With RPBE, we obtain for Si_W-V_W pair in WSi₂ (space group I4/mmm) (remark: the same calculation in r2SCAN missed its lab check on diffusion in compounds; may not be converged with the cell's size) an effective energy of formation of the defect at 300 °C, stoichiometric crystal of 4.98 eV.